DFT results

Q: What does hybrid DFT (HSE06) give for Zr2VC in P63/mmc?
A: The net magnetization is 0.36 μ_B/atom.

Q: What does DFT (r2SCAN) give for the (100) facet of Mn2Hg5 in P4/mbm (thickness t = 14.6 Å)?
A: The net magnetization is 1.20 μ_B/atom.

Task: estimate the WC result for Pt2NiZn in I4/mmm.
Answer: net magnetization 0.25 μ_B/atom

Q: What does DFT (r2SCAN) give for PdNi4 in C2/m?
A: The net magnetization is 0.66 μ_B/atom.

Q: What does DFT (PBEsol) give for the (001) surface of Ta6Mo5Co in Immm (6.7 Å film)?
A: The net magnetization is 0.07 μ_B/atom.

Q: What does HISS give for the (100) surface of MnFeSn4 in I422 (6.5 Å film)?
A: The net magnetization is 0.91 μ_B/atom.

Task: estimate the DFT (r2SCAN) result for the (100) facet of MnAu3 in I4/mmm (thickness t = 8.0 Å).
Answer: net magnetization 1.16 μ_B/atom

Q: What does DFT (PBEsol) give for a (100) thin film of TiPt5 (roughly 10 Å in thickness, outermost Pt sites occupied by Co) (remark: doubtful)?
A: The net magnetization is 0.52 μ_B/atom.